Simulation summary

Formula & Space group & System & Method & Result \\
\hline
BaCo₂(PO₄)₂ & R3̄ & temp. 600 K & r²SCAN+U & median group speed of heat-carrying modes in the direction of best heat conduction 2.3 km/s; median lifetime of phonons carrying heat along the best-conducting direction 2.0 ps \\
strontium holmium rhodium oxide Sr₃HoRhO₆ & R3̄c & - & DFT-r2SCAN & static εr 13.2 \\
BaSnOTe & Pnma & temp. 300 K & r²SCAN+rVV10 & a-axis lattice thermal conductivity 0.75 W/(m K); lattice thermal conductivity along the b axis 1.3 W/(m K); lattice part of the thermal conductivity along c 1.0 W/(m K) \\
nickel iridium fluoride NiIrF₆ & R3̄ & temp. 300 K & r²SCAN+U & a-axis lattice thermal conductivity 9.5 W/(m K); lattice thermal conductivity along the b axis 9.5 W/(m K); lattice part of the thermal conductivity along c 13 W/(m K) \\